Computed values

| Compound | System | Theory | Remark | Result |
|---|---|---|---|---|
| Ta_2 cluster on the clean InP(110) surface | lowest form found, including any reaction with the surface | rev-vdW-DF2 | the same calculation in r2SCAN+rVV10 missed its lab check; an atom lies within the surface; it reacts with the surface, and a lower structure may well be missing | binding energy per atom against isolated adatoms (positive if bound) 0.91 eV; energy per atom relative to the bulk metal 1.35 eV; binding energy per atom against free atoms (positive if bound) 6.91 eV |
| Pt 6-atom cluster supported on TiN(111) with a complete NH layer occupying the next layer of N sites | lowest form found, unreacted with the surface | RPBE | the same calculation in r2SCAN+rVV10 missed its lab check; a lower flat form between the capping groups may have been missed; a larger cell may hold a lower, longer shape; rests on an intact structure that is metastable against reacting with the surface; an idealized termination | binding energy per atom against isolated adatoms (positive if bound) 1.68 eV; energy to detach one atom as an isolated adatom 2.23 eV; energy to split into adsorbed clusters of 4 and 2 atoms 3.26 eV; energy to split into adsorbed clusters of 3 and 3 atoms 2.17 eV |
| 4-atom Ir cluster on the bare m-HfO$_{2}$($\bar{1}$11) surface | lowest form found, unreacted with the surface | GGA-PBEsol | the same calculation in r2SCAN+rVV10 missed its lab check; rests on an intact structure that is metastable against reacting with the surface | binding energy per atom against isolated adatoms (positive if bound) 2.15 eV; energy to detach one atom as an isolated adatom 2.91 eV; energy to split into adsorbed clusters of 2 and 2 atoms 3.28 eV |
| Ti3/Al(111) | lowest form found, unreacted with the surface | RPBE | the same calculation in r2SCAN+rVV10 missed its lab check; its magnetic state differs between methods | binding energy per atom against isolated adatoms (positive if bound) 0.90 eV; energy per atom relative to the bulk metal 0.95 eV; binding energy per atom against free atoms (positive if bound) 3.87 eV |
| In_4/α-cristobalite SiO$_{2}$(101) with 4.9 single Si–OH groups per nm² | lowest form found, unreacted with the surface | HSE06+D3(BJ)//r2SCAN+rVV10 | the same calculation in r2SCAN+rVV10 missed its lab check; a larger cell may hold a lower, longer shape; the flat form isn't level | binding energy per atom against isolated adatoms (positive if bound) 0.77 eV; binding energy per atom against free atoms (positive if bound) 1.53 eV; energy to split into adsorbed clusters of 2 and 2 atoms 1.57 eV |
| a 2-atom Au cluster on Ru(0001), with a quarter layer of O in hcp hollows (2×2) | lowest form found, unreacted with the surface | r2SCAN+rVV10 | this method missed its lab check; the slab's magnetism may be an artefact | binding energy per atom against isolated adatoms (positive if bound) 0.07 eV; energy to detach one atom as an isolated adatom 0.15 eV; energy per atom relative to the bulk metal 0.53 eV; binding energy per atom against free atoms (positive if bound) 3.29 eV |
| a 6-atom Bi cluster on Ta(110) | lowest form found, unreacted with the surface | r2SCAN+rVV10 | this method missed its lab check; a larger cell may hold a lower, longer shape | binding energy per atom against isolated adatoms (positive if bound) 0.01 eV; energy to detach one atom as an isolated adatom -0.14 eV; binding energy per atom against free atoms (positive if bound) 4.25 eV; energy to split into adsorbed clusters of 4 and 2 atoms -0.23 eV; energy to split into adsorbed clusters of 3 and 3 atoms -0.26 eV |
| 6-atom Ag nanocluster on the hydroxylated α-Al$_{2}$O$_{3}$(0001) surface carrying 15.3 bridging OH per nm² | lowest form found, unreacted with the surface | r2SCAN+rVV10 | this method missed its lab check | binding energy per atom against isolated adatoms (positive if bound) 1.25 eV; energy to detach one atom as an isolated adatom 1.97 eV; energy per atom relative to the bulk metal 1.29 eV; binding energy per atom against free atoms (positive if bound) 1.89 eV; energy to split into adsorbed clusters of 4 and 2 atoms 1.76 eV; energy to split into adsorbed clusters of 3 and 3 atoms 2.65 eV |
| Mo_3 on F-terminated Si(100)-(2×1), one F per dimer atom | lowest form found, including any reaction with the surface | rev-vdW-DF2 | the same calculation in r2SCAN+rVV10 missed its lab check; an atom lies within the surface; includes the cost of raising sunken adatoms to the surface; it reacts with the surface, and a lower structure may well be missing | binding energy per atom against isolated adatoms (positive if bound) 1.06 eV |
| cluster of 6 platinum atoms on a bare (10$\bar{1}$0)-oriented wurtzite ZnO substrate | lowest form found, unreacted with the surface | HSE06+D3(BJ)//r2SCAN+rVV10 | the same calculation in r2SCAN+rVV10 missed its lab check; rests on an intact structure that is metastable against reacting with the surface; the program warned about an electronic state | binding energy per atom against isolated adatoms (positive if bound) 1.35 eV; binding energy per atom against free atoms (positive if bound) 4.12 eV; energy to split into adsorbed clusters of 4 and 2 atoms 2.64 eV |
| Ag_5 cluster on the clean TiC(100) surface | lowest form found, unreacted with the surface | RPBE | the same calculation in r2SCAN+rVV10 missed its lab check | binding energy per atom against isolated adatoms (positive if bound) 0.48 eV; energy to detach one atom as an isolated adatom 0.47 eV; energy per atom relative to the bulk metal 0.51 eV; binding energy per atom against free atoms (positive if bound) 1.50 eV; energy to split into adsorbed clusters of 3 and 2 atoms 0.54 eV |
| a 6-atom Cu cluster on Ir(111) | lowest form found, unreacted with the surface | RPBE | the same calculation in r2SCAN+rVV10 missed its lab check | binding energy per atom against isolated adatoms (positive if bound) 0.21 eV; energy to detach one atom as an isolated adatom 0.31 eV; energy per atom relative to the bulk metal 0.08 eV; binding energy per atom against free atoms (positive if bound) 2.96 eV; energy to split into adsorbed clusters of 4 and 2 atoms 0.52 eV; energy to split into adsorbed clusters of 3 and 3 atoms 0.43 eV |
| a 6-atom Cu cluster on graphene | lowest form found, unreacted with the surface | rev-vdW-DF2 | the same calculation in r2SCAN+rVV10 missed its lab check | binding energy per atom against isolated adatoms (positive if bound) 1.62 eV; energy to detach one atom as an isolated adatom 2.19 eV; energy per atom relative to the bulk metal 1.58 eV; binding energy per atom against free atoms (positive if bound) 2.02 eV; energy to split into adsorbed clusters of 4 and 2 atoms 1.96 eV; energy to split into adsorbed clusters of 3 and 3 atoms 2.45 eV |
| Ni3/MoS$_{2}$ monolayer, freestanding, with 1 in 16 top S atoms vacant | lowest form found, unreacted with the surface | GGA-PBEsol | the same calculation in r2SCAN+rVV10 missed its lab check; each separated part has a vacancy of its own | binding energy per atom against isolated adatoms (positive if bound) -0.21 eV; energy to detach one atom as an isolated adatom 0.14 eV |
| 3-atom silver nucleus on the clean distorted cubic TaN(100) surface | lowest form found, unreacted with the surface | GGA-PBEsol | the same calculation in r2SCAN+rVV10 missed its lab check; a soft, vacancy-free slab, unlike the real crystal | binding energy per atom against isolated adatoms (positive if bound) 0.32 eV; energy to detach one atom as an isolated adatom 0.55 eV; energy per atom relative to the bulk metal 0.84 eV; binding energy per atom against free atoms (positive if bound) 2.25 eV |
| Ir_4 cluster on the clean GaN(10$\bar{1}$0) surface | lowest form found, unreacted with the surface | HSE06+D3(BJ)//r2SCAN+rVV10 | the same calculation in r2SCAN+rVV10 missed its lab check; a larger cell may hold a lower, longer shape; the flat form isn't level | binding energy per atom against isolated adatoms (positive if bound) 1.34 eV; binding energy per atom against free atoms (positive if bound) 4.90 eV; energy to split into adsorbed clusters of 2 and 2 atoms 1.62 eV |
| a 5-atom Sn cluster on W(110) | lowest form found, unreacted with the surface | GGA-PBEsol | the same calculation in r2SCAN+rVV10 missed its lab check | binding energy per atom against isolated adatoms (positive if bound) 0.16 eV; energy to detach one atom as an isolated adatom 0.10 eV; energy to split into adsorbed clusters of 3 and 2 atoms 0.05 eV |
| Rh_3/W$_{2}$N(001), tetragonal β-Mo$_{2}$N prototype, unterminated | lowest form found, including any reaction with the surface | r2SCAN+rVV10 | this method missed its lab check; it reacts with the surface, and a lower structure may well be missing; the slab's magnetism may be an artefact; the surface is metastable, as it has a lower form | binding energy per atom against isolated adatoms (positive if bound) -0.02 eV; energy per atom relative to the bulk metal -0.34 eV; binding energy per atom against free atoms (positive if bound) 6.12 eV |
| Co_3 cluster on the clean GaAs(110) surface | lowest form found, including any reaction with the surface | GGA-PBEsol | the same calculation in r2SCAN+rVV10 missed its lab check; an atom lies within the surface; it reacts with the surface, and a lower structure may well be missing; its magnetic state differs between methods | binding energy per atom against isolated adatoms (positive if bound) 0.65 eV; energy per atom relative to the bulk metal 1.11 eV; binding energy per atom against free atoms (positive if bound) 4.71 eV |
| Pt4 cluster adsorbed on monolayer WSe$_{2}$ | lowest form found, unreacted with the surface | rev-vdW-DF2 | the same calculation in r2SCAN+rVV10 missed its lab check | binding energy per atom against isolated adatoms (positive if bound) 1.06 eV; energy per atom relative to the bulk metal 2.17 eV; energy to split into adsorbed clusters of 2 and 2 atoms 3.32 eV |
| W_4 cluster on the clean TaC(100) surface | lowest form found, unreacted with the surface | RPBE | the same calculation in r2SCAN+rVV10 missed its lab check | binding energy per atom against isolated adatoms (positive if bound) 1.96 eV; energy to detach one atom as an isolated adatom 3.49 eV; energy per atom relative to the bulk metal 1.82 eV; binding energy per atom against free atoms (positive if bound) 5.84 eV; energy to split into adsorbed clusters of 2 and 2 atoms 3.13 eV |
| adsorbed aluminum cluster of 4 atoms on the clean W-terminated WC(0001) surface | lowest form found, unreacted with the surface | r2SCAN+rVV10 | this method missed its lab check; a larger cell may hold a lower, longer shape | binding energy per atom against isolated adatoms (positive if bound) 0.93 eV; energy to detach one atom as an isolated adatom 1.07 eV; energy per atom relative to the bulk metal -0.59 eV; binding energy per atom against free atoms (positive if bound) 4.33 eV; energy to split into adsorbed clusters of 2 and 2 atoms 1.69 eV |
| 4-atom tin cluster on the bare (001) face of β-Mo$_{2}$N | lowest form found, unreacted with the surface | r2SCAN+rVV10 | this method missed its lab check; the slab's magnetism may be an artefact | binding energy per atom against isolated adatoms (positive if bound) -0.14 eV; energy to detach one atom as an isolated adatom -0.07 eV; binding energy per atom against free atoms (positive if bound) 4.36 eV; energy to split into adsorbed clusters of 2 and 2 atoms 0.69 eV |